reidite (ZrSiO₄) (#88), v_Zr[0], 24-atom cell; LDA; net magnetic moment of the simulation cell (spin only) 4 μB; maximum local spin moment 0.890 μB